Calculated properties

PBEsol on rescaled r²SCAN geometries gives Hᵢ in cubic trinickel aluminide in Pm3̄m, no. 221 (H absorbed from H₂ gas into its preferred site, coordinated to 6 Ni) (remark: not checked against measurements; run without spin, though r2SCAN would give the crystal moments) a solution energy (without zero-point energy) of -0.69 eV and a solution energy (with zero-point energy from r2SCAN) of -0.66 eV.
r²SCAN on r²SCAN+rVV10 geometries predicts that one Kr atom in porous organosilicate glass (SiCOH) with a CH3:Si ratio of 2:3 (Si₂₇C₁₈O₄₅H₅₄ model) (most stable site in a single supercell, center 2.71 Å from the nearest unperturbed host atom, shortest guest–host distance d(Kr–H) = 3.07 Å) (remark: not checked against measurements; the glass is a bond-switching model) has a solution energy (from the free gas, negative if bound) of -0.05 eV.
RPBE on rescaled r²SCAN geometries gives interstitial B in Ti in P63/mmc (most stable site, B next to 6 Ti, B taken from α-rhombohedral B) (remark: the same calculation in r2SCAN missed its lab check on heats of solution) a solution energy (without zero-point energy) of -0.33 eV.
PBE0-D3(BJ) on r²SCAN+rVV10 geometries gives one H2O molecule in densified amorphous SiO₂ network (most stable site in a single supercell, center 2.74 Å from the nearest unperturbed host atom, shortest guest–host distance d(H–O) = 2.10 Å) (remark: not checked against measurements; the glass is a bond-switching model) a solution energy (from the free gas, negative if bound) of -0.50 eV.
DD-PBE0 on r²SCAN geometries predicts that an extra Ag atom in amorphous Na2Si2O5 (charge +1, Fermi level at mid-gap, mean over cells' lowest sites) (remark: not checked against measurements; a learned potential made the glass) has a solution energy (against a free Ag atom) of -1.62 eV.
PBE0-D3(BJ) on r²SCAN+rVV10 geometries gives one Cl2 molecule in a-SiCN:H with 39 at.% H (modeled as Si₃₆N₂₂C₂₈H₅₄) (most stable site in a single supercell, center 2.8 Å from the nearest unperturbed host atom, shortest guest–host distance d(Cl–N) = 2.21 Å) (remark: not checked against measurements; the glass is a bond-switching model; for the intact gas, which may also react with the glass; the gas is partly an ion, which semilocal DFT favours) a solution energy (from the free gas, negative if bound) of -0.77 eV.
PBEsol on r²SCAN geometries predicts that ruthenium interstitial in amorphous Nb₂O₅ (net charge +1, Fermi energy at midgap, cell average over ground-state sites) (remark: not checked against measurements; a learned potential made the glass; charge or spin leaves the guest in some cells) has a solution energy (against bulk Ru) of 0.86 eV and a solution energy (against a free Ru atom) of -6.91 eV.
DD-PBE0 on r²SCAN geometries predicts that an extra Sr atom in fluorosilicate glass (SiOF) with 7% F (charge +2, Fermi level at mid-gap, mean over cells' lowest sites) (remark: not checked against measurements; the glass is a bond-switching model) has a solution energy (against a free Sr atom) of -5.16 eV.